DFT results

Sc6WO12 (R-3), holes by r²SCAN+SOC → absolute Seebeck coefficient S(T = 600 K) at doping level N = 1e+18 cm⁻³ 784 μV/K, absolute Seebeck coefficient S(T = 600 K) at doping level N = 1e+19 cm⁻³ 586 μV/K, absolute Seebeck coefficient S(T = 600 K) at doping level N = 1e+20 cm⁻³ 389 μV/K, absolute Seebeck coefficient S(T = 600 K) at doping level N = 1e+21 cm⁻³ 200 μV/K
Ba2MgS3 (Pnma), holes by HSE06+SOC → absolute Seebeck coefficient S(T = 600 K) at doping level N = 1e+18 cm⁻³ 650 μV/K, absolute Seebeck coefficient S(T = 600 K) at doping level N = 1e+19 cm⁻³ 452 μV/K, absolute Seebeck coefficient S(T = 600 K) at doping level N = 1e+20 cm⁻³ 262 μV/K, absolute Seebeck coefficient S(T = 600 K) at doping level N = 1e+21 cm⁻³ 106 μV/K
Cu2ZnSnTeSe3 (Cm), electrons by r²SCAN+SOC (remark: The undoped crystal's own electrons and holes change the coefficient by 10 μV/K or more up to 10¹⁹ per cm³ at 300 K, up to 10¹⁹ at 600 K and up to 10²⁰ at 900 K, and the second set's often at heavier doping and lower temperature too. Those values hang on the overlap, and on giving electrons and holes the same relaxation time. r2SCAN can close a real gap. HSE06 gives these bands a gap of 0.48 eV) → absolute Seebeck coefficient S(T = 600 K) at doping level N = 1e+18 cm⁻³ -47 μV/K, absolute Seebeck coefficient S(T = 600 K) at doping level N = 1e+19 cm⁻³ -74 μV/K, absolute Seebeck coefficient S(T = 600 K) at doping level N = 1e+20 cm⁻³ -104 μV/K
Mg2SnSiN4 (I-42m), conduction electrons by HSE06+SOC → absolute Seebeck coefficient S(T = 600 K) at doping level N = 1e+18 cm⁻³ -414 μV/K, absolute Seebeck coefficient S(T = 600 K) at doping level N = 1e+19 cm⁻³ -223 μV/K, absolute Seebeck coefficient S(T = 600 K) at doping level N = 1e+20 cm⁻³ -76 μV/K